{"formula": "Mg2InVO6", "sg": "Cc", "case": "+3% equibiaxial strain in (001)", "xc": "r²SCAN", "longest center-to-vertex distance in the O coordination polyhedron [Å]": 2.160, "out-of-plane strain normal to (001) [%]": -3.219}
{"formula": "cubic hafnia", "sg": "Fm-3m", "xc": "DFT-LDA", "enthalpy of formation [eV/atom]": -4.00, "experiment": "HfO2 (monoclinic, P21/c): formation enthalpy = -1113 kJ/mol (298 K)"}
{"formula": "Tl3AsS3", "sg": "R3m", "case": "+1% equibiaxial strain in (11-20)", "xc": "GGA-PBEsol", "frequency of the lowest Γ-point optical mode (negative values denote imaginary frequencies) [cm⁻¹]": 23.23}
{"formula": "Ag5InAsO6", "sg": "P312", "case": "+0.5% equibiaxial strain in (0001)", "xc": "GGA-PBEsol", "volume per atom [Å³ per atom]": 13.3}
{"formula": "MgMnPCl", "sg": "R3m", "xc": "GGA-PBE", "remark": "not the ground state; doubtful: it includes the strain energy of another functional's geometry", "enthalpy of formation [eV/atom]": -0.62}
{"formula": "Ga5YN6", "sg": "Cm", "xc": "HSE06@PBE", "theoretical energy band gap [eV]": 2.83}
{"formula": "Sb2SSeI2", "case": "sheet, -1.5% biaxial strain in its plane", "xc": "PBE+D3", "VBM depth below vacuum [eV]": 6.03}
{"formula": "orthorhombic palladium monogermanide", "case": "sheared by +2.4% between the [100] and [001] axes", "xc": "PET-OMAD-S (machine-learned potential)", "ΔE vs. the undeformed cell [meV atom⁻¹]": 2.232, "shear stress [GPa]": 1.885}
{"formula": "Mg2SnGeN4", "sg": "Pc", "case": "+1% equibiaxial strain in (001)", "xc": "GGA-PBE", "average electron effective mass [m_e]": 0.20}
{"formula": "Mg3GeO4", "sg": "Cm", "xc": "r2SCAN+rVV10", "average electron effective mass [m_e]": 0.47}
{"formula": "CuInO2 (copper indium oxide)", "sg": "P4mm", "xc": "LAK", "mean density of states in a window of roughly ±0.2 eV centred on EF [states/eV per atom]": 0.351, "average band velocity magnitude at EF [10⁵ m/s]": 5.034}
{"formula": "CuPt-type InGaAs2", "case": "+3.6% biaxial strain in (0001), no Poisson relaxation", "xc": "GGA-PBEsol", "average distance from each atom to its closest neighbor [Å]": 2.557, "shortest In–X distance (X in the first shell) [Å]": 2.650, "longest center-to-vertex distance in the In coordination polyhedron [Å]": 2.667}
{"formula": "TiVSi4", "sg": "Amm2", "xc": "PET-OMat-S (machine-learned potential)", "volume per atom [Å³ per atom]": 13.7}
{"formula": "MgZnO2", "sg": "P3m1", "case": "+3.6% equibiaxial strain in (0001)", "xc": "GW (G₀W₀@PBE)", "theoretical energy band gap [eV]": 3.21, "experiment": "Mg0.5Zn0.5O (alloy): band gap = 4.5 eV (film)"}
{"formula": "Nowotny–Juza LiMgAs", "case": "+0.75% [001] uniaxial strain", "xc": "MS2", "volume per atom [Å³ per atom]": 19.5}
{"formula": "CoNiSn", "sg": "P3m1", "xc": "GGA-PBEsol", "total magnetic moment per atom [μB/atom]": 0.18}